compound, symmetry, functional, result
SrCd2F6, P-31m, r²SCAN, harmonic mean of the directional hole effective masses 3.676 mₑ; maximum zone-centre phonon frequency ω_max of the modelled cell 412.3 cm-1
Al3SbS4Se2, Cm, vdW-DF3-opt1, harmonic mean of the directional hole effective masses 0.745 mₑ
ordered In0.8Al0.2N, I-4m2, r²SCAN, harmonic mean of the directional hole effective masses 0.152 mₑ
ordered ZnS0.6Te0.4, R3m, GAM, harmonic mean of the directional hole effective masses 0.270 mₑ